Formula & Space group & Functional & Electron spin polarization in an energy window around EF [%] & Largest on-site spin moment [Bohr magnetons] \\
\hline
Co1 Fe1 Ni8 & Cmmm & DFT-PBEsol & -73.79 & 2.658 \\